First-principles data

Formula; Space group; System; Functional; Result
platinum monogermanide (PtGe); #194; -; PET-OMAD, harmonic, on a structure that the potential relaxed and DFT didn't; "wavenumber of the lowest-lying q = 0 optical phonon computed with an ML potential (negative for an unstable mode) 55 cm⁻¹; MLIP highest zone-center phonon frequency without the non-analytical correction 203 cm⁻¹; phonon ω_min over cell-doubling q (ML potential, < 0 if imaginary) -43 cm⁻¹; most negative phonon frequency (MLIP, 0 if no imaginary modes) -43 cm⁻¹; upper limit of the phonon spectrum predicted by an ML potential 230 cm⁻¹"
scandium(III) selenide (Sc₂Se₃); #148; -; a learned potential, harmonic, on a structure that the potential relaxed and DFT didn't; "wavenumber of the lowest-lying q = 0 optical phonon computed with an ML potential (negative for an unstable mode) 51 cm⁻¹; MLIP highest zone-center phonon frequency without the non-analytical correction 353 cm⁻¹; phonon ω_min over cell-doubling q (ML potential, < 0 if imaginary) 34 cm⁻¹; most negative phonon frequency (MLIP, 0 if no imaginary modes) 0 cm⁻¹; upper limit of the phonon spectrum predicted by an ML potential 353 cm⁻¹; ⟨ω_ph⟩ (ML potential) 171 cm⁻¹"
Na₈SnSi₆O₁₈; #166; element: Na; a learned potential, harmonic, on a structure that the potential relaxed and DFT didn't; "wavenumber of the lowest-lying q = 0 optical phonon computed with an ML potential (negative for an unstable mode) 33 cm⁻¹; MLIP highest zone-center phonon frequency without the non-analytical correction 1124 cm⁻¹; phonon ω_min over cell-doubling q (ML potential, < 0 if imaginary) -103 cm⁻¹; most negative phonon frequency (MLIP, 0 if no imaginary modes) -103 cm⁻¹; upper limit of the phonon spectrum predicted by an ML potential 1213 cm⁻¹"
YSbF6; Pm; -; a learned potential, harmonic, on a structure that the potential relaxed and DFT didn't; "wavenumber of the lowest-lying q = 0 optical phonon computed with an ML potential (negative for an unstable mode) 78 cm⁻¹; MLIP highest zone-center phonon frequency without the non-analytical correction 490 cm⁻¹; phonon ω_min over cell-doubling q (ML potential, < 0 if imaginary) 49 cm⁻¹; most negative phonon frequency (MLIP, 0 if no imaginary modes) 0 cm⁻¹; upper limit of the phonon spectrum predicted by an ML potential 567 cm⁻¹; ⟨ω_ph⟩ (ML potential) 259 cm⁻¹"
Sc₃SbO₇; #167; element: Sb; a learned potential, harmonic, on a structure that the potential relaxed and DFT didn't; "wavenumber of the lowest-lying q = 0 optical phonon computed with an ML potential (negative for an unstable mode) -71 cm⁻¹; MLIP highest zone-center phonon frequency without the non-analytical correction 770 cm⁻¹; phonon ω_min over cell-doubling q (ML potential, < 0 if imaginary) 50 cm⁻¹; most negative phonon frequency (MLIP, 0 if no imaginary modes) -71 cm⁻¹; upper limit of the phonon spectrum predicted by an ML potential 842 cm⁻¹"
KTaTe₂; #187; element: Te; a learned potential, harmonic, on a structure that the potential relaxed and DFT didn't; "wavenumber of the lowest-lying q = 0 optical phonon computed with an ML potential (negative for an unstable mode) 94 cm⁻¹; MLIP highest zone-center phonon frequency without the non-analytical correction 222 cm⁻¹; phonon ω_min over cell-doubling q (ML potential, < 0 if imaginary) 27 cm⁻¹; most negative phonon frequency (MLIP, 0 if no imaginary modes) 0 cm⁻¹; upper limit of the phonon spectrum predicted by an ML potential 222 cm⁻¹; ⟨ω_ph⟩ (ML potential) 132 cm⁻¹"
Ni₂H₃AsO₆; #8; -; a learned potential, harmonic, on a structure that the potential relaxed and DFT didn't; "wavenumber of the lowest-lying q = 0 optical phonon computed with an ML potential (negative for an unstable mode) 167 cm⁻¹; MLIP highest zone-center phonon frequency without the non-analytical correction 2797 cm⁻¹; phonon ω_min over cell-doubling q (ML potential, < 0 if imaginary) 41 cm⁻¹; most negative phonon frequency (MLIP, 0 if no imaginary modes) 0 cm⁻¹; upper limit of the phonon spectrum predicted by an ML potential 3077 cm⁻¹; ⟨ω_ph⟩ (ML potential) 725 cm⁻¹"
CsErZnTe3; Cmcm; element: Cs; a learned potential, harmonic, on a structure that the potential relaxed and DFT didn't; "wavenumber of the lowest-lying q = 0 optical phonon computed with an ML potential (negative for an unstable mode) 29 cm⁻¹; MLIP highest zone-center phonon frequency without the non-analytical correction 194 cm⁻¹; phonon ω_min over cell-doubling q (ML potential, < 0 if imaginary) 16 cm⁻¹; most negative phonon frequency (MLIP, 0 if no imaginary modes) 0 cm⁻¹; upper limit of the phonon spectrum predicted by an ML potential 200 cm⁻¹; ⟨ω_ph⟩ (ML potential) 98 cm⁻¹"
PbLaLuS₄; #62; element: Pb; a learned potential, harmonic, on a structure that the potential relaxed and DFT didn't; "wavenumber of the lowest-lying q = 0 optical phonon computed with an ML potential (negative for an unstable mode) 28 cm⁻¹; MLIP highest zone-center phonon frequency without the non-analytical correction 319 cm⁻¹; phonon ω_min over cell-doubling q (ML potential, < 0 if imaginary) 22 cm⁻¹; most negative phonon frequency (MLIP, 0 if no imaginary modes) 0 cm⁻¹; upper limit of the phonon spectrum predicted by an ML potential 322 cm⁻¹; ⟨ω_ph⟩ (ML potential) 167 cm⁻¹"
LiH₃SO₅; #146; -; a learned potential, harmonic, on a structure that the potential relaxed and DFT didn't; "wavenumber of the lowest-lying q = 0 optical phonon computed with an ML potential (negative for an unstable mode) 52 cm⁻¹; MLIP highest zone-center phonon frequency without the non-analytical correction 3021 cm⁻¹; phonon ω_min over cell-doubling q (ML potential, < 0 if imaginary) 28 cm⁻¹; most negative phonon frequency (MLIP, 0 if no imaginary modes) 0 cm⁻¹; upper limit of the phonon spectrum predicted by an ML potential 3041 cm⁻¹; ⟨ω_ph⟩ (ML potential) 859 cm⁻¹"
YHgBi; #129; -; a learned potential, harmonic, on a structure that the potential relaxed and DFT didn't; "wavenumber of the lowest-lying q = 0 optical phonon computed with an ML potential (negative for an unstable mode) 32 cm⁻¹; MLIP highest zone-center phonon frequency without the non-analytical correction 155 cm⁻¹; phonon ω_min over cell-doubling q (ML potential, < 0 if imaginary) 11 cm⁻¹; most negative phonon frequency (MLIP, 0 if no imaginary modes) 0 cm⁻¹; upper limit of the phonon spectrum predicted by an ML potential 162 cm⁻¹; ⟨ω_ph⟩ (ML potential) 81 cm⁻¹"
cadmium silicon arsenide (CdSiAs₂); #122; -; PET-OMAD, harmonic (on a structure that the potential relaxed and DFT didn't); "wavenumber of the lowest-lying q = 0 optical phonon computed with an ML potential (negative for an unstable mode) 43 cm⁻¹; MLIP highest zone-center phonon frequency without the non-analytical correction 378 cm⁻¹; phonon ω_min over cell-doubling q (ML potential, < 0 if imaginary) 43 cm⁻¹; most negative phonon frequency (MLIP, 0 if no imaginary modes) 0 cm⁻¹; upper limit of the phonon spectrum predicted by an ML potential 398 cm⁻¹; ⟨ω_ph⟩ (ML potential) 192 cm⁻¹"